Task: estimate the r2SCAN+rVV10 result for triclinic C16H12Mn3N2O16 in P-1, no. 2.
Answer: bulk modulus divided by modulus of rigidity 2.09, longitudinal sound velocity vL 5.07 km s⁻¹, S-wave velocity VS 2.74 km s⁻¹, average acoustic velocity 3.06 km s⁻¹, Debye characteristic temperature 428 K and glass limit of κ_lat 1.3 W m-1 K-1